Q: What does r2SCAN meta-GGA give for Nb2HfO6 in P4_2/mnm?
A: The energy of formation is -3.14 eV/atom.

Q: What does MACE-MPA-0 (machine-learned potential) give for HfTiV2O8 in P2?
A: The lowest optical phonon at the zone centre (negative if imaginary) is -224.2 cm⁻¹.